DFT results

| Formula | Space group | System | Theory | Remark | Result |
|---|---|---|---|---|---|
| V_N near the interfaces of SiO2 on polar-terminated GaN | - | interface 1: Ga-polar GaN(0001) against SiO2, site 3.9 Å into GaN with 4 Ga neighbours | HSE06 hybrid DFT | one site in one model; this method missed its lab check; includes rebonding | ε_vert(0→-1) − E_VBM(GaN) 3.77 eV; E_rel (q: 0 → -1, after the vertical transition) 0.82 eV; ε_vert(-1→0) − E_VBM(GaN) 2.13 eV; E_rel (q: -1 → 0, after the vertical transition) 0.81 eV; mass-weighted distortion ΔQ (0/-1) 7.1 amu^½ Å |
| surface reaction Ta(CH3)3Cl2* + Al(CH3)2* ⟶ Ta(CH3)3Cl* + Al(CH3)2Cl* on the Al-terminated Al3Ta(110) slab | - | - | harmonic transition-state theory on rev-vdW-DF2 | this method missed its lab check on barriers; an adsorbed state has a lower form, perhaps behind a barrier; only an estimate, as no saddle converged | base-10 logarithm of the per-site forward rate constant in s⁻¹ at 200 °C and unit coverages 8.5; base-10 logarithm of the per-site forward rate constant in s⁻¹ at 300 °C and unit coverages 9.2; base-10 logarithm of the per-site forward rate constant in s⁻¹ at 400 °C and unit coverages 9.7 |
| magnesium monoxide | Fm-3m | magnesium recoil atom, 184-atom simulation box at 0 K, one trajectory at recoil energy 97.2 eV, 6 bonded O neighbours, knock-on along [-0.1 0.11 -1] at 8° to the direction towards one of them, O atom 2.1 Å forward along the recoil axis and 0.3 Å off it | r2SCAN molecular dynamics | - | primary knock-on atom (PKA) kinetic energy Ek at a simulation time of 384.77 fs 0.19 eV |
| bare W(110) surface | - | reaction SiMe3Cl → SiMe3* + Cl* (SiMe3Cl = chlorotrimethylsilane), slab cell with a surface area of 1.13 nm² | r2SCAN+rVV10 | this method missed its lab check on barriers | activation barrier from the adsorbed state 0.47 eV; ΔETS (vs. separated reactants) -0.32 eV |
| rutile tin(IV) oxide | - | Na-on-Sn substitution (NaSn), N_defect = 1e20 cm^-3, charge state -3, free-carrier scattering omitted | PBEsol (partly with r2SCAN force constants) + T-matrix and Boltzmann transport | the same calculation in r2SCAN missed its lab check on dopants that give free carriers; the change in the bonds probably reaches beyond the atoms calculated | ⟨τph-def⁻¹⟩ at 1.5 THz (mass difference only) 0.54 ns⁻¹; ⟨τph-def⁻¹⟩ at 2 THz (mass difference only) 1.8 ns⁻¹; ⟨τph-def⁻¹⟩ at 3 THz (mass difference only) 11 ns⁻¹; ⟨τph-def⁻¹⟩ at 4 THz (mass difference only) 36 ns⁻¹; ⟨τph-def⁻¹⟩ at 6 THz (mass difference only) 49 ns⁻¹; ⟨τph-def⁻¹⟩ at 8 THz (mass difference only) 62 ns⁻¹ |
| bixbyite diindium trioxide | - | Cl-on-O substitution (ClO), +1 charge state, 1 × 10²⁰ defects per cm³, at 300 K within the relaxation time approximation, excluding scattering by free carriers | HSE06 (partly with r2SCAN force constants) + T-matrix and Boltzmann transport | the same calculation in r2SCAN missed its lab check on dopants that give free carriers; the defect's scattering is probably a little low | cut-off frequency below which phonon modes account for 50% of the lattice heat conduction 1.4 THz; MFP below which phonons contribute 50% of the lattice thermal conductivity 120 nm |
| H interstitial near the interfaces of HfO2 on SiO2 on Si(110) | - | 1.7 Å into the amorphous HfO2 from interface 3, the second interface of SiO2 with HfO2, bonded to 1 O at charge +1, bonded to 2 Hf at charge -1 | HSE06 hybrid DFT | one site in one model; one charge is only metastable; this method missed its lab check | defect level (0/-1) above EV of silicon -0.66 eV; distance of the (0/-1) trap level below EC of Si 1.79 eV; ε(0/-1) − E_VBM, a-HfO2 1.98 eV; trap level (0/-1) below EC of a-HfO2 3.58 eV; ε(0/-1) − E_VBM, a-SiO2 2.58 eV; trap level (0/-1) below EC of a-SiO2 4.89 eV |
| a single Cu adatom on Cu(110) under 3% of biaxial compression | - | - | transition-state theory on PBEsol with r2SCAN+rVV10's prefactor | not checked against measurements | hopping rate per path in the second easiest direction at 25 °C 1.1e-08 s⁻¹; hopping rate per path in the second easiest direction at 100 °C 0.00015 s⁻¹; hopping rate per path in the second easiest direction at 250 °C 7.9 s⁻¹; hopping rate per path in the second easiest direction at 400 °C 3200 s⁻¹ |
| one Cu atom on free-standing monolayer 1H-MoS2 with two S vacancies, one in each face and as close as they can be, at 6% biaxial tension | - | where it lands, in a periodic sheet of 79 atoms | HSE06+rVV10 on r2SCAN+rVV10 geometries | - | absolute HOMO level on the vacuum scale, atom side -6.02 eV; LUMO energy referenced to vacuum at the atom-bearing face -5.29 eV |
| amorphous HfO2 surface with an OH density of 6.7 nm⁻² | - | tetrakis(dimethylamido)hafnium adsorbed on a full inhibitor layer of butylphosphonic acid (bound by BuPO3H2 + OH* → PC4H10O3* + H2O; 3.3 per nm²), at a gas pressure of 10 Pa, in a 1.19 nm² simulation cell | transition-state theory on optB88-vdW//r2SCAN+rVV10 | not checked against measurements; one patch of a glass that a learned potential made; with estimated vibrations | log10 of the fractional coverage of physisorbed or chemisorbed intact molecules in equilibrium with the gas at 250 °C, not counting reactions -6.0 |
| amorphous InGaZnO4 (cooled at 270 K/ps) | - | O atom (neighbours Ga at 1.86 Å (which has 5 O), Ga at 1.87 Å (3 O), Zn at 1.95 Å (5 O); 3.23 Å from the defect) at an O vacancy (charge 0; the missing O was bonded to 1 In, 2 Ga and 1 Zn; nearest metals Ga at 1.5 Å, Zn at 1.7 Å, Ga at 2.4 Å, In at 2.5 Å and In at 3.5 Å) | r2SCAN meta-GGA | not checked against measurements; a learned potential made the glass; with the core hole its sign may differ | initial-state ΔBE(O 1s) vs. the O mean in the defect-free film -0.03 eV; initial-state contribution to the O 1s binding energy shift, referenced to the same atom with no defect present -0.47 eV |
| substrate-free cubic CeO2 film (Fm-3m fluorite phase, (100) orientation, 6 cation layers) | - | H2O coverage of 2 per 29 Å² on each side | r2SCAN+rVV10 | the same calculation in HSE06 missed its lab check; sensitive to the arrangement of H; the k-mesh can miss a band edge | IP (bulk VBM, average of both sides) 6.29 eV |
| O interstitial in 2:1:1 (In:Ga:Zn) amorphous In-Ga-Zn oxide | - | site mean | HSE06 (relaxed in HSE06) | a learned potential made the glass; not checked against measurements, and a related check on crystals missed | effective correlation energy U -0.84 eV |
| GaAs | F-43m | Zn on Ga's site at the Ga core of the 90° Shockley partial, Burgers vector 1/6⟨112⟩, line along ⟨110⟩, glide plane (111), core structure: glide set, with the double-period reconstruction, one defect per 16.0 Å of line | r2SCAN meta-GGA | this method missed its lab check in Si; includes the potential of a charged line, which depends on the cell | dislocation binding energy for a Fermi level 0.21 eV above the valence band maximum, positive if attractive 0.68 eV; dislocation binding energy for a Fermi level 0.82 eV above the valence band maximum, positive if attractive -0.05 eV |
| reaction Al(C2H5)2(acac)* → Al(C2H5)(acac)* + C2H5* on Al-terminated θ-CuAl2(001) | - | acac: acetylacetonate | harmonic transition-state theory on rev-vdW-DF2 | this method missed its lab check on barriers | log10 of the forward rate constant in s⁻¹ at 200 °C 5.5; log10 of the forward rate constant in s⁻¹ at 300 °C 6.8; log10 of the forward rate constant in s⁻¹ at 400 °C 7.7; log10 of the backward rate constant in site⁻¹ s⁻¹ at 300 °C and unit coverages 4.1; log10 of the reaction probability per gas-surface collision at 300 °C 0.0 |
| α-cristobalite SiO2(101) with single silanols (one OH per surface Si) at 4.9 per nm² | - | reaction O-HfCl3* + N2H4 → O-HfCl2(NHNH2)* + HCl (co-reactant's ligand exchange; following O-H* + HfCl4 → O-HfCl3* + HCl; the grafted Hf is bonded to one O and one OH of the surface), lateral cell area of 1.63 nm² | rev-vdW-DF2//r2SCAN+rVV10 | r2SCAN+rVV10 missed its lab check on barriers; the saddle may be that of another motion | activation energy from the adsorbed state 1.46 eV; relative energy of the transition state (zero = separated reactants) 0.12 eV; reverse reaction barrier relative to the adsorbed product state 0.01 eV; overall energy barrier including desorption (largest rise from any state to a later one) 1.76 eV |